silver mercury indium selenide AgHg<sub>2</sub>InSe<sub>4</sub> (#8) by r2SCAN+rVV10 -> net magnetization 0.00 μB/atom
Co-V-Ga compound Co<sub>2</sub>VGa (#225) by r²SCAN -> mass per unit volume 8.47 g/cc, formation energy ΔE<sub>cp</sub> relative to the most competing phases -101 meV/atom, cohesive energy (E<sub>coh</sub>) 4.56 eV atom⁻¹, total density of states (TDOS) at E<sub>F</sub> 0.28 per eV per atom